Computed values

ωB97X-D3(BJ) gives gaseous CS⁺ (doublet, cation of: carbon monosulfide) a C–S distance of 1.478 Å. ωB97X-D3(BJ) gives gaseous CS2⁺ (doublet, cation of: carbon disulfide) a C–S distance (center to ligand) of 1.545 Å and a θ_S-C-S of 180 degrees.